Simulation summary

compound & case & functional & remark & initial-state O 1s binding-energy shift (relative to its element's mean in the defect-free film) [eV] & initial-state O 1s binding-energy shift (relative to the same atom without the defect) [eV] \\
\hline
InGaZnO₄ (amorphous, low density, 5.53 g/cm³) & O atom (bonded to 2 In and 2 Ga; 2.89 Å from the defect) at an O vacancy (charge +2; the missing O was bonded to 3 In and 1 Ga; nearest metals In at 1.7 Å, Ga at 2.5 Å, In at 2.5 Å, In at 2.6 Å and Zn at 3.0 Å) & DFT-r2SCAN & not checked against measurements; a learned potential made the glass; includes a lasting rearrangement of the glass; without the cell's charged background, about 0.2 eV higher per unit of positive charge; with the core hole its sign may differ & 0.22 & -0.14 \\